Simulation summary

r2SCAN gives an O vacancy in amorphous InGaZnO4 of low density (5.24 g/cm³) (168-atom sample no. 4) (remark: a learned potential made the glass; not checked against measurements; the RPA puts such levels lower in energy) a CTL (+2/0) depth from the CBM, most stable site at each charge of -0.37 eV.